Computed values

Formula  Symmetry  System  Theory  Minimum I-N distance [angstrom]  Minimum I-Ti distance [angstrom]  I–vacancy distance (vacancy on the nearest ideal Ti site) [angstrom]
TiN  Fm-3m  I trapped at a vacancy of Ti, I next to 6 N and 4 Ti  DFT-r2SCAN  2.27  2.61  0.42